Calculated properties

* 3C-SiC in F-43m, Cu on C's site, charge +3, Cu relaxed off the site, like an interstitial beside a vacancy, no free-carrier scattering: PBEsol (partly with r2SCAN force constants) + T-matrix and Boltzmann transport (remark: the same calculation in r2SCAN missed its lab check on dopants that give free carriers; the defect's scattering is probably a little low; may not be converged in the phonon mesh; from a small supercell, whose images affect the defect strongly) defect concentration nd that lowers κL by 10% at 300 K 1.5e+18 per cm³, defect concentration nd that lowers κL by 50% at 300 K 3.1e+19 per cm³
* α-Ga2O3 in R-3c, P on Ga's site, charge +2, no free-carrier scattering, averaged over directions: PBEsol (partly with r2SCAN force constants) + T-matrix and Boltzmann transport (remark: the same calculation in r2SCAN missed its lab check on dopants that give free carriers; the defect's scattering is probably a little low) defect concentration nd that lowers κL by 10% at 300 K 1.3e+20 per cm³
* indium gallium zinc oxide (ZnInGaO4) in R3m, rhombohedral, Fe_Zn, ordered model, charge +1, 5 unpaired electrons, no free-carrier scattering, averaged over directions: HSE06 (partly with r2SCAN force constants) + T-matrix and Boltzmann transport (remark: the same calculation in r2SCAN missed its lab check on dopants that give free carriers; the defect's scattering is probably a little low; leaves out scattering by the defect's spin or reorientation; the real, disordered material conducts heat much less well) defect concentration nd that lowers κL by 10% at 300 K 2.8e+20 per cm³
* magnesia (MgO), B_Mg, charge -1, B relaxed off the site, no free-carrier scattering: HSE06 (partly with r2SCAN force constants) + T-matrix and Boltzmann transport (remark: the same calculation in r2SCAN missed its lab check on dopants that give free carriers; the defect's scattering is probably a little low) defect concentration nd that lowers κL by 10% at 300 K 1.8e+19 per cm³, defect concentration nd that lowers κL by 50% at 300 K 2.7e+20 per cm³